DFT results

CdHgS2 (R3m) (at 3 GPa) was studied in HSE06, where its average volume per atom equals 24.6 Å³ per atom.

Within PBEsol, TaMo<sub>2</sub> (P4/mmm, no. 123) is found to have an elastic stiffness coefficient c<sub>33</sub> of 445.9 GPa, an elastic stiffness coefficient c<sub>44</sub> of 90.56 GPa, a polarization-averaged intraband plasma energy of 7.368 eV, an in-plane Drude plasma frequency of 7.504 eV, a c-axis Drude plasma frequency of 7.090 eV and an orientationally averaged ρλ figure of merit of 7.653 10⁻¹⁶ Ω m².

ZrTiSi<sub>2</sub> (P2<sub>1</sub>/m, no. 11) was studied in PET-OMat-S (machine-learned potential), where its B<sub>0</sub> equals 141 GPa.

Within HSE06+D3(BJ), VF<sub>2</sub>Cl<sub>2</sub> (P2/c, no. 13) (at 4.5 GPa) is found to have a largest atomic spin magnetic moment of 0.875 Bohr magnetons.

Ca<sub>2</sub>PdNiZn (Imm2, no. 44) (at 5 GPa) was studied in PBEsol, where its D(E) averaged from about 0.2 eV below to about 0.2 eV above E<sub>F</sub> equals 0.455 states/eV per atom.

Ga<sub>5</sub>As<sub>4</sub>Sb (R3m, no. 160) was studied in LDA, where its average volume per atom equals 23.2 Å³ per atom.

RbNa<sub>2</sub>As (R-3m, no. 166) was studied in BEEF-vdW, where its computed energy band gap equals 0.00 eV.

ErNbAl<sub>4</sub> (F-43m, no. 216) was studied in HSE06, where its computed energy band gap equals 0.00 eV.